Simulation summary

crystal & case & functional & remark & result \\
\hline
bare TiN(100) slab & MoO2Cl2 adsorbed on a full inhibitor layer of 1-octanethiol (bound by OctSH → C8H17S* + ½ H2; 5.6 per nm²), less one molecule per cell,, 1.78 nm² supercell & optB88-vdW//r²SCAN+rVV10 & not checked against measurements; the adsorbed precursor has a lower state, perhaps behind a barrier; the reference layer relaxed to a lower form & molecular ΔE_ads (negative for binding) -0.56 eV \\
pristine Cu(111) & reaction Hf(MeCp)2Me2 → Hf(MeCp)2Me* + Me* (Hf(MeCp)2Me2 = dimethylbis(methylcyclopentadienyl)hafnium) at a full inhibitor layer of aniline (bound by aniline → C6H6N* + ½ H2; 5.4 per nm²), 1.48 nm² slab cell, gas phase at 10 Pa & transition-state theory on rev-vdW-DF2//r²SCAN+rVV10 & not checked against measurements; a higher saddle may lie on the way; a surface atom is drawn up, over an unknown barrier; from a constrained structure, not a true saddle; with estimated vibrations & log10 of the rate constant from the adsorbed state in s⁻¹ at 250 °C -15.0 \\
chlorinated monoclinic HfO2(-111), with 2.3 terminal Cl and 6.9 bridging Cl per nm² & reaction Mo(CO)6 → Mo(CO)5* + CO, 1.31 nm² cell, gas at 10 Pa & transition-state theory on optB88-vdW//r²SCAN+rVV10 & r2SCAN+rVV10 missed its lab check on sticking probabilities; includes the strain of a crowded layer & activation energy for reaction out of the adsorbed state from the Arrhenius equation at 250 °C 1.41 eV; log10 of the rate constant from the adsorbed state in s⁻¹ at 250 °C 0.4; log10 kr (reverse reaction, kr in s⁻¹) at 250 °C 7.5; log10 of the reaction probability at 250 °C -11.8 \\
bare W(110) & reaction MoO2Br2 → MoO2Br* + Br* at a full inhibitor layer of bis(dimethylamino)dimethylsilane (bound by SiMe2(NMe2)2 → SiC4H12N* + C2H6N*; 1.3 per nm²), 1.48 nm² cell & r²SCAN+rVV10 & not checked against measurements; other bonds change too; the inhibitors move aside, over an unknown barrier & ΔE, separated reactants → adsorbed products -4.69 eV \\
bare Co(0001) & reaction C4H9S* + H2 → BuSH + H* at a full inhibitor layer of butanethiol (bound by BuSH → C4H9S* + ½ H2; 6.1 per nm²), 1.47 nm² cell, gas at 10 Pa & transition-state theory on r²SCAN+rVV10 & this method missed its lab check on layers' densities and losses & Ea for desorption of the gaseous product (Arrhenius, 250 °C) 1.11 eV; log10(ν_des / s⁻¹) of the gaseous product at 250 °C 18.7; base-10 logarithm of the product desorption rate constant in s⁻¹ at 250 °C 8.0 \\
non-crystalline SiO2 with 4.1 surface OH groups per square nanometer & reaction O-H* + HfCl4 → O-HfCl3* + HCl at a full inhibitor layer of (tert-butyl)(dimethylamino)dimethylsilane (bound by SiMe2(tBu)(NMe2) + H* → SiC6H15* + C2H7N; 2.1 per nm²), less one molecule per cell,, 1.45 nm² supercell & HSE06-D3(BJ)//r²SCAN+rVV10 & not checked against measurements; one patch of a glass that a learned potential made; the slab has a lower form & apparent barrier (transition state vs. separated reactants) -0.67 eV; barrier height measured from the adsorbed state 0.59 eV; ETS(inhibited) − ETS(uninhibited), each at its best site 0.06 eV; ΔE, separated reactants → adsorbed products -0.83 eV; energy of the separated products relative to the separated reactants -0.58 eV \\
bare amorphous Al2O3 substrate & reaction Ru(dmbd)(CO)3 → Ru(dmbd)(CO)2* + CO (Ru(dmbd)(CO)3 = tricarbonyl(2,3-dimethylbutadiene)ruthenium), 1.11 nm² supercell & ωB97M-V//r²SCAN+rVV10 & not checked against measurements; one patch of a glass that a learned potential made & ΔE, separated reactants → adsorbed products -0.23 eV; energy of the separated products relative to the separated reactants -0.03 eV; E_des of the gaseous product 0.21 eV \\
bare NiAl(110) & inhibitor layer of butanethiol (bound by BuSH → C4H9S* + ½ H2), 0.92 nm² cell & rev-vdW-DF2//r²SCAN+rVV10 & r2SCAN+rVV10 missed its lab check on layers' densities and losses & coverage at saturation, defined by site exhaustion or by further molecules gaining over 0.9 eV less than the first 6.5 molecules per nm² \\
H-passivated Ge(100)-2×1 with each dimer atom bonded to one H & reaction Ge-H* + RuO4 → Ge-(RuO4·H)*, 1.28 nm² slab cell, gas phase at 10 Pa & transition-state theory on optB88-vdW//r²SCAN+rVV10 & r2SCAN+rVV10 missed its lab check on sticking probabilities; a lower path may exist; an electron probably moves on adsorption; the path was followed in a higher electronic state & activation energy for reaction out of the adsorbed state from the Arrhenius equation at 250 °C 0.13 eV; log10 of the rate constant from the adsorbed state in s⁻¹ at 250 °C 11.3 \\
β-Si3N4(0001) with 6.0 OH and 6.0 NH per nm², carrying the product of O-H* + Mo(PhEt)2 → O-Mo(PhEt)(PhEt·H)* & reaction Mo(PhEt)(PhEt·H)* + H2 → Mo(PhEt·H)(H2)* + PhEt (with the co-reactant's H-H bond parted), 1.50 nm² supercell & optB88-vdW//r²SCAN+rVV10 & not checked against measurements; a lower path may exist; from a constrained structure, not a true saddle; the products lie above the transition state; the reference surface relaxed to a lower form; the slab has a lower form; the surface rearranged as it relaxed & barrier height measured from the adsorbed state 1.20 eV; apparent barrier (transition state vs. separated reactants) 1.10 eV \\
Mo(110) with a (2×1) overlayer of 0.5 ML O in threefold hollow sites & reaction Hf(NEtMe)4 → C12H31HfN4* + H* (by C-H scission, on the surface's metal atoms; Hf(NEtMe)4 = tetrakis(ethylmethylamido)hafnium), 1.12 nm² supercell & optB88-vdW//r²SCAN+rVV10 & r2SCAN+rVV10 missed its lab check on barriers; crowded by its periodic images; other bonds change too & barrier height measured from the adsorbed state 0.35 eV; apparent barrier (transition state vs. separated reactants) -2.33 eV \\
pristine Ru(0001) & reaction Ru(tmm)(CO)3 → Ru(tmm)(CO)3* (between the inhibitors; Ru(tmm)(CO)3 = tricarbonyl(trimethylenemethane)ruthenium) at a full inhibitor layer of (tert-butyl)(dimethylamino)dimethylsilane (bound by SiMe2(tBu)(NMe2) → SiC8H20N* + ½ H2; 1.9 per nm²), 1.57 nm² slab cell, gas phase at 10 Pa & transition-state theory on optB88-vdW//r²SCAN+rVV10 & not checked against measurements; from a constrained structure, not a true saddle; the inhibitors move aside, over an unknown barrier; the top may be a constrained point on the way into the layer; with estimated vibrations & log10 of the rate constant from the adsorbed state in s⁻¹ at 250 °C -1.3 \\